When unstrained Fe3Al (Fm-3m) is measured, the ordered moment is 1.46 μB (for Fe, Fe II site, average). With r²SCAN, we obtain for Fe3Al (triiron aluminide) [Fm-3m, no. 225] (ε_biax = -1% in the (001) plane) a density of states within about 0.2 eV of the Fermi energy of 0.805 states/eV per atom, a ⟨vF⟩ of 3.381 10⁵ m/s, a spin polarisation near the Fermi level of -58.64 %, a largest on-site spin moment of 2.674 Bohr magnetons, a strain energy of -4.723 meV atom⁻¹ and a mean in-plane stress σ∥ (positive = tensile) of 2.953 GPa.